Computed values

DFT (PBEsol) gives Pca2_1 ZrO2:(Y,Ti) with 12.5% Y and 6.25% Ti on the cation sublattice and 3.12% charge-compensating V_O on the O sublattice (zero stress, single Zr26Y4Ti2O62 SQS, single domain, axis 1 ∥ long axis, axis 3 ∥ P (fluorite reference)) (remark: not checked against measurements; the polar phase is strongly distorted) an elastic stiffness C44 of 66 GPa, an elastic stiffness C55 of 60 GPa and an elastic stiffness C66 of 79 GPa.

PBEsol ΔSCF on r2SCAN+rVV10 geometries predicts that an O atom (in Cl2MoO2; bonded to Mo) of reacted MoO2Cl2 (split into ClMoO2 (on Ga and N) and Cl (on Ga)) on bare GaN(10-10) surface (coverage 1.01 × 10¹⁴ cm⁻²) (remark: its lab check passed, but had no case like this; other products may be lower; less sure, as electrons probably drifted into a level that the hole pulls down) has an EB(O 1s) (adsorbate-free surface E_vac = 0, calibrated to one experimental line) of 536.12 eV.

PBE0-D3(BJ)/SMD//B3LYP-D4 gives the aqueous cleavage of the Si-Si bond of SiH-Si under the dimer of a nine-atom cage cut from Si(100) and capped with H (a cluster model of silicon) by HF2⁻ (3 further explicit waters, etchant at 1 mol/L, direct path with no adduct) (remark: this method missed its lab check) a Gibbs free energy of the reactant complex relative to the separated reactants at 25 °C of 32.3 kJ mol⁻¹, a free energy of activation for step 1 (Si-Si bond rupture with Si-F bond formation) relative to the separate reactants at 25 °C of 118.0 kJ mol⁻¹, a relative Gibbs energy ΔG of the intermediate (bond cleaved, incoming group bound to the central atom, 25 °C, separated reactants as zero) of 94.5 kJ mol⁻¹, a ΔG‡ of TS2 (2 H transfers) measured from the separated reactants at 25 °C of 111.0 kJ mol⁻¹ and a G_rel of the product complex (25 °C, reference: infinitely separated reactants) of -16.0 kJ mol⁻¹.

r2SCAN+rVV10 predicts that an Mg(0001) substrate with a pseudomorphic Nb coating (3 ML coverage) has an E_vac − EF of 4.15 eV, a shortest distance between the first layer and substrate Mg atoms of 3.05 angstrom, a size of the outermost atomic layer's Hirshfeld spin moment, per atom of 0.70 μ_B and a d-band center (εd) of the topmost layer relative to EF of 0.87 eV.

rev-vdW-DF2 on r2SCAN+rVV10 geometries gives a single Cr atom on free-standing graphene with a V_C monovacancy, 4% biaxial tensile strain (remark: the same calculation in r2SCAN+rVV10 missed its lab check) an Eb at the lowest-energy site, relative to the free atom (positive = bound) of 7.31 eV, an energy at the penetration transition state, referenced to the free atom of -5.54 eV, a most favourable site energy, adatom on the perfect sheet taken as zero of -6.71 eV and an energy change from an adatom on the pristine sheet to the transition state for crossing the sheet of -4.94 eV.

RPBE on rescaled r2SCAN geometries predicts that a free-standing 1.18 nm thick (111) film of Al3Sc (space group Pm-3m) (5 atomic layers, with 3.5 F atoms/nm² adsorbed in an ordered layer on the top face) (remark: not checked against measurements) has a surface binding energy per adsorbed F atom with respect to ½ F2 (negative if favourable, not ZPE-corrected) of -4.14 eV.

transition-state theory on rev-vdW-DF2 predicts that a Rh monomer on bare RuAl(110) (remark: the same calculation in r2SCAN+rVV10 missed its lab check on barriers) has a site-to-site jump frequency per path along the easiest direction at 25 °C of 8200 s⁻¹, a site-to-site jump frequency per path along the easiest direction at 100 °C of 350000 s⁻¹, a site-to-site jump frequency per path along the easiest direction at 250 °C of 2.5e+07 s⁻¹ and a site-to-site jump frequency per path along the easiest direction at 400 °C of 2.7e+08 s⁻¹.

binary-encounter-Bethe (BEB) theory on Hartree-Fock orbitals with an ωB97M-V threshold predicts that gaseous CuFCl (name: chlorofluorocopper) (remark: not checked against measurements; Hartree-Fock's electronic state may differ from DFT's) has an electron-impact TICS at 100 eV of 6.71 Å², an electron-impact TICS at 200 eV of 5.81 Å², an electron-impact TICS at 500 eV of 3.79 Å² and an electron-impact TICS at 1000 eV of 2.43 Å².